Calculated properties

Compound; Symmetry; System; Method; Remark; Result; measured
tetragonal Li₂TeO₄; P4₁22, No. 91; -; r²SCAN; -; "lithium phonon band centre 376 cm⁻¹; tellurium phonon band centre 248 cm⁻¹; oxygen phonon band centre 462 cm⁻¹"; -
CaCO3-IIIb; P-1; -; r²SCAN; -; low-frequency dielectric constant 8.1; CaCO3 (phase not stated): static permittivity = 8.69 (298 K, component 22, at 94 GHz)
GaAlAsP; R3m; holes; HSE06 + SOC; -; "600 K Seebeck coefficient when doped to 1e+18 carriers per cubic centimeter 596 μV K⁻¹; 600 K Seebeck coefficient when doped to 1e+19 carriers per cubic centimeter 400 μV K⁻¹; 600 K Seebeck coefficient when doped to 1e+20 carriers per cubic centimeter 221 μV K⁻¹; 600 K Seebeck coefficient when doped to 1e+21 carriers per cubic centimeter 90 μV K⁻¹"; -
defect chalcopyrite CdIn2Te4; I-4; -; r2SCAN + SOC; -; "intrinsic σ/τ at 600 K 5.9e-05 ×10¹⁸ per Ω m s; intrinsic σ/τ at 900 K 0.0041 ×10¹⁸ per Ω m s"; -
SrPd; Cmcm; -; r²SCAN; without LO-TO splitting; highest-frequency Γ mode without LO–TO splitting 143 cm⁻¹; -
monoclinic ordered GeSe₀.₅S₀.₅; P2₁/m, No. 11; -; r2SCAN+rVV10; -; "square root of the a-axis mean-square displacement of S at 298 K 0.125 Å; rms displacement of S along the b axis at 298 K 0.103 Å; square root of the c-axis mean-square displacement (MSD) of S at 298 K 0.114 Å"; -
alpha-CaSiN₂; -; -; r²SCAN; -; low-frequency dielectric constant 14.8; -
chalcopyrite BeGeP₂; -; -; r²SCAN; signs depend on the cell's orientation; "clamped-ion electro-optic coefficient r63 -1.31 pm/V; clamped-ion electro-optic coefficient r41 -1.32 pm/V"; -
CsCl-type AuCs; -; mobile electrons; r2SCAN + SOC; -; "300 K Seebeck coefficient when doped to 1e+18 carriers per cubic centimeter -433 μV K⁻¹; 300 K Seebeck coefficient when doped to 1e+19 carriers per cubic centimeter -240 μV K⁻¹; 300 K Seebeck coefficient when doped to 1e+20 carriers per cubic centimeter -85 μV K⁻¹; 300 K Seebeck coefficient when doped to 1e+21 carriers per cubic centimeter -25 μV K⁻¹"; -
Sr2CaP4; Fdd2; holes; r2SCAN + SOC; The undoped crystal's own electrons and holes change the coefficient by 10 μV/K or more up to 10¹⁸ per cm³ at 900 K, and the second set's often at heavier doping and lower temperature too. Those values hang on the gap, and on giving electrons and holes the same relaxation time. r2SCAN usually makes a gap too narrow. HSE06 gives these bands a gap of 1.50 eV; "peak τ-scaled power factor σS²/τ at room temperature 16 ×10¹⁰ W/(m K² s); peak τ-scaled power factor σS²/τ at 600 K 25 ×10¹⁰ W/(m K² s); peak τ-scaled power factor σS²/τ at 900 K 30 ×10¹⁰ W/(m K² s)"; -
orthorhombic ThMnSe₃; Cmcm, No. 63; -; r²SCAN; -; "energy above the convex hull 6 meV/atom; cohesive energy E_c 4.94 eV atom⁻¹; ρ_calc 7.21 g/cm^3; formation enthalpy with spin-orbit coupling -1.588 eV atom⁻¹"; -
trigonal SbTe; P3̄m1, No. 164; -; HSE06 + SOC; -; "a-axis electrical conductivity per relaxation time σ/τ of the undoped material at room temperature 5.4 ×10¹⁸ per Ω m s; a-axis electrical conductivity per relaxation time σ/τ of the undoped material at 600 K 7.4 ×10¹⁸ per Ω m s; a-axis electrical conductivity per relaxation time σ/τ of the undoped material at 900 K 10 ×10¹⁸ per Ω m s"; -
trigonal Ag₂SrSe₂; P3̄m1, No. 164; -; r2SCAN+rVV10; -; "average second-order on-site IFC of Ag atoms 34 N/m; average second-order on-site IFC of Sr atoms 77 N/m; average second-order on-site IFC of Se atoms 90 N/m"; -
monoclinic La₂N₂Se; C2/c, No. 15; p-type carriers; r2SCAN + SOC; The undoped crystal's own electrons and holes change the coefficient by 10 μV/K or more up to 10¹⁹ per cm³ at 900 K, and the second set's often at heavier doping and lower temperature too. Those values hang on the gap, and on giving electrons and holes the same relaxation time. r2SCAN usually makes a gap too narrow. HSE06 gives these bands a gap of 1.28 eV; "900 K Seebeck coefficient when doped to 1e+18 carriers per cubic centimeter 281 μV K⁻¹; 900 K Seebeck coefficient when doped to 1e+19 carriers per cubic centimeter 518 μV K⁻¹; 900 K Seebeck coefficient when doped to 1e+20 carriers per cubic centimeter 342 μV K⁻¹; 900 K Seebeck coefficient when doped to 1e+21 carriers per cubic centimeter 152 μV K⁻¹"; -
monoclinic MnO₅Se; C2/c, No. 15; -; r2SCAN+U and HSE06; -; "vibrational frequency with the highest IR intensity 517 cm⁻¹; maximum IR mode intensity 4623 km/mol; total infrared intensity 10659 km/mol; highest infrared-active longitudinal optical mode frequency 907 cm⁻¹"; -
monoclinic Cu₅LaBa₂S₆; C2/m, No. 12; T = 300 K; r²SCAN; -; "lattice thermal conductivity 1.1 W m-1 K-1; k_L (no isotope scattering) 1.1 W m-1 K-1; lattice thermal conductivity at a grain size of 100 nm 0.91 W m-1 K-1; lattice thermal diffusivity 0.61 mm²/s; constant-volume heat capacity 1.87 MJ/(m³ K); heat-capacity-weighted anharmonic linewidth-to-frequency ratio in percent 6.1"; -
cubic AlF₃; Im3̄, No. 204; T = 300 K; r²SCAN; -; "frequency below which phonons contribute 50% of κ_L in 100 nm grains 197 cm⁻¹; frequency below which phonons contribute 90% of κ_L in 100 nm grains 450 cm⁻¹"; -
monoclinic CuBiO₃; P2₁/c, No. 14; T = 600 K; r²SCAN; -; "median v_g of heat-carrying phonons along the κ_max direction 1.4 km s⁻¹; median relaxation time of heat-carrying phonons along the highest-κ direction 5.2 ps"; -
cubic IrYbBa₂O₆; Fm3̄m, No. 225; T = 600 K; r²SCAN; -; "frequency below which phonons contribute 50% of κ_L in 100 nm grains 99 cm⁻¹; frequency below which phonons contribute 90% of κ_L in 100 nm grains 277 cm⁻¹"; -
trigonal RhNiAsO₆; P3̄1c, No. 163; -; r2SCAN+U; -; "centroid of the phonon DOS 405 cm⁻¹; Debye characteristic temperature from the first moment of the phonon spectrum 777 K; width of the largest phonon bandgap 46 cm⁻¹; zero-point vibrational energy (ZPVE) 75.3 meV/atom; c_V(298 K) 0.486 J g⁻¹ K⁻¹"; -
double perovskite IrNd₂LiO₆; -; -; r²SCAN; -; "upper limit of the phonon spectrum 685 cm⁻¹; centroid of the phonon DOS 330 cm⁻¹; Debye characteristic temperature from the first moment of the phonon spectrum 632 K; width of the largest phonon bandgap 47 cm⁻¹; zero-point vibrational energy (ZPVE) 61.3 meV/atom; c_V(298 K) 0.338 J g⁻¹ K⁻¹"; -
triclinic Ca₃Mg₂FeC₆O₁₈; P1̄, No. 2; T = 300 K; r2SCAN+U; -; "wavenumber below which vibrational modes carry 50% of the heat current 75 cm⁻¹; wavenumber below which vibrational modes carry 90% of the heat current 180 cm⁻¹"; -
rhombohedral In₄CdAs₄S; R3m, No. 160; -; HSE06 + SOC; -; "Seebeck coefficient at zero doping and T = 300 K -450 μV K⁻¹; Seebeck coefficient at zero doping and T = 600 K -275 μV K⁻¹; Seebeck coefficient at zero doping and T = 900 K -205 μV K⁻¹"; -
monoclinic NbLuO₄; C2/m, No. 12; mobile electrons; HSE06 + SOC; -; "300 K Seebeck coefficient when doped to 1e+18 carriers per cubic centimeter -529 μV K⁻¹; 300 K Seebeck coefficient when doped to 1e+19 carriers per cubic centimeter -332 μV K⁻¹; 300 K Seebeck coefficient when doped to 1e+20 carriers per cubic centimeter -153 μV K⁻¹; 300 K Seebeck coefficient when doped to 1e+21 carriers per cubic centimeter -43 μV K⁻¹"; -